crystal; symmetry; case; theory; remark; average outward displacement of the defect's nearest neighbors [angstrom]; max. displacement of host atoms [angstrom]
Zr2Ta4C5Si; Pm; neutral C vacancy (site 4 of 5), 24-atom cell; DFT-r2SCAN; -; 0.040; 0.116
CoO₆ReSr₂; P2₁/c; neutral rhenium vacancy, 40 atoms/cell; DFT-r2SCAN; not the ground state; 0.296; 0.405